Simulation summary

| formula | case | method | Sb-Si bond length of the newly formed bond in the product [Å] | H-Si bond length of the newly formed bond in the product [Å] |
|---|---|---|---|---|
| otherwise hydrogen-terminated Si(001) 2x1 surface with non-rebonded SB-type steps | reaction SbH3(g) → SbH2* + H* (dissociative adsorption) at two neighbouring atoms of a step's edge (bare Si and bare Si), surface cell area 4.73 nm² | r²SCAN+rVV10 | 2.62 | 1.50 |